tetragonal zirconium silicate [I4_1/amd], H–H complex (H_{i}–H_{i}), charge -1, spin 1/2, about C1 symmetry, nucleus: Zr with 8 O at 2.15 to 2.30 Å and 2 H at 2.29 to 2.46 Å, 3.63 Å from the atom with the most spin by DD-PBE0 on HSE06 geometries (remark: not checked against measurements; this charge is never the stable one) => quadrupolar coupling constant of ⁹¹Zr 24.4 MHz
amorphous indium gallium zinc oxide with an atomic ratio of In:Ga:Zn = 1:4:1, O atom (bonded to 1 In, 1 Ga and 1 Zn; 3.42 Å from the defect) at an O vacancy (charge +2; the missing O was bonded to 1 In and 2 Ga; nearest metals Ga at 2.1 Å, In at 2.1 Å, Ga at 2.6 Å, Ga at 3.0 Å and In at 3.5 Å) by LAK on r²SCAN geometries (remark: such values missed their lab check; a learned potential made the glass) => C_Q(¹⁷O) 4.29 MHz